Simulation summary

| crystal | space group | case | functional | remark | result |
|---|---|---|---|---|---|
| clean Ru(0001) | - | ordered monolayer of the phosphonic acid C4H11O3P (R-PO(OH)2 → RPO3* + H2, R = butyl), 3.17 molecules per nm², 1 per cell | rev-vdW-DF2 | this kind of calculation missed its lab check; such changes were mostly too negative | work function shift ΔΦ on coating -0.91 eV |
| Zr2Al | I4/mcm | (110) top surface, current in that plane and perpendicular to [001], single crystal with fully diffuse surfaces | r2SCAN + a Boltzmann size-effect model | not checked against measurements; its bulk resistivity comes from a calculation that missed its lab check | electrical resistivity as a 5 nm thin film at 295 K 66.3 μΩ cm; electrical resistivity as a 10 nm thin film at 295 K 59.0 μΩ cm; electrical resistivity as a 20 nm thin film at 295 K 55.5 μΩ cm |
| wurtzite Al0.67Sc0.33N with Zn on 8.33% of the cation sites and O on 8.33% of the anion sites | - | stress-free, one quasi-random Al28Sc16Zn4N44O4 cell | DFT (LDA) | - | static dielectric constant perpendicular to c at fixed strain 9.83; ε33^S (static) 16.97 |
| freestanding (10-10)-oriented film of wurtzite AlN (P63mc, 6 cation layers thick) | - | 2×1 cell, with 1 NH3 taken up on each face per 31 Å² cell | one-shot HSE06 on r2SCAN+rVV10 orbitals and geometries | this method missed its lab check; sensitive to the arrangement of H; the k-mesh can miss a band edge | depth of the bulk valence band maximum below the average of the two surface vacuum levels 5.07 eV |
| bare amorphous HfO2 | - | etch step *OH + *OH → *O + H2O(g) (H2O forming from OH and a neighbouring OH; once the site has reacted with 2 HF), 1.19 nm² cell | transition-state theory on HSE06-D3(BJ)//r2SCAN+rVV10 | not checked against measurements; one patch of a glass that a learned potential made; the initial surface may have a lower form; the products lie above the transition state | decimal logarithm of the rate constant for surmounting the barrier (s⁻¹) at T = 25 °C -14.0; decimal logarithm of the rate constant for surmounting the barrier (s⁻¹) at T = 250 °C -2.3; decimal logarithm of the rate constant for surmounting the barrier (s⁻¹) at T = 600 °C 4.0 |
| c-boron nitride | - | C_N–Vac_B center, in its lowest form at each charge | hybrid DFT (HSE06) | not checked against measurements | lowest principal value of the elastic dipole tensor for q = -1, EF = E_VBM (positive = expansive) -3.5 eV; second-largest principal value of the elastic dipole tensor Pij at q = -1 with the Fermi level at the valence band edge (positive sign for expansion) 8.0 eV; largest principal elastic dipole component, q = -1, Fermi level referenced to and set at the VBM (positive sign for lattice dilation) 15.0 eV |
| (2×1)-reconstructed Ge(100) surface with each dimer capped by one OH and one H and all OH on the same side of the row | - | band of the umbrella of CH3 bonded to Si (3 modes per cell) at the reacting site after the step O-H* + SiMe3(NMe2) → O-SiMe3* + HNMe2, 1.3 nm² cell | DFT-PBEsol | not checked against measurements; the product may have lower forms | IR intensity per cell with the field normal to the surface 17 km/mol |
| CH3C(CH2)NH2 adsorbate on the mixed molybdenum/nitrogen termination of beta-Mo2N(001) | - | - | r2SCAN+rVV10//rev-vdW-DF2 | the same calculation in rev-vdW-DF2 missed its lab check | adsorption energy E_ads (negative = bound) -2.40 eV; ΔE_form with CH4, NH3 and H2 gases as the energy reference 1.24 eV |
| tetragonal tungsten disilicide (WSi2) | I4/mmm | free-standing [100] NW (diameter 1.26 nm), 30 atoms per repeat, as W10Si20, in a competing spin state with moments of up to 0.14 μB that sum to 0.19 μB | DFT (r2SCAN) | - | ΔE per 30-atom cell with respect to the non-spin-polarized state 0.00 eV |
| orthorhombic Ni4 Si1 Y1 | Cmmm | r2SCAN structure, axes c < a < b | hybrid DFT (HSE06) | - | average Fermi velocity 6.05 ×10⁵ m/s |
| alpha-quartz silica | - | Ag_i, net spin 1 μB at charge 0 and 0 μB at charge -1, in a metastable form at charge 0 | HISS | one charge is never the lowest (negative U); this method missed its lab check | ε(0/1-) − Ev 4.69 eV; Ec − ε(0/1-) 4.28 eV |
| gaseous Ta(NtBu)⁻ | - | triplet, anion of: (tert-butylimido)tantalum | ωB97X-D3(BJ) | - | Hirshfeld atomic charge of Ta -0.45 e; Hirshfeld charge on the NtBu ligand -0.55 e; Hirshfeld spin population ρ_spin(Ta) 2.02; spin population on the N-t-Bu fragment from Hirshfeld analysis -0.02 |